{"formula": "gas-phase reaction GaMe2(StBu) → GaMe2(SH) + Me2C=CH2", "xc": "transition-state theory on r2SCAN-D4//PBE0-D3(BJ)", "remark": "not checked against measurements", "decadic logarithm of k∞ in s⁻¹ at a temperature of 400 °C": -0.9}